Computed values

Calculations on the MgCdSTe(11-20) surface (space group P3m1, trigonal) (6.5 Å film) with PBEsol+D3(BJ) yield an EA of 3.79 eV.

Calculations on the GeSiCSn(11-20) surface (space group P3m1, trigonal) (3.7 Å film) with PBE+D3(BJ) yield an EA of 3.94 eV.